Calculated properties

When InAlN2 (space group P3m1) (+1.6% biaxial strain in the (0001) plane, other dimensions held) is calculated with WC, the theoretical E_gap is 0.89 eV. Experimentally, Al0.5In0.5N (alloy, wurtzite, P63mc) has an optical gap of 2.56 eV (film, sputtered on sapphire, degenerate n-type 10^20-10^21 cm-3, Burstein-Moss shifted).